Simulation summary

* Ir₃Si [I4/mcm]: DFT (PBEsol) net magnetic moment μ 0.00 μ_B/atom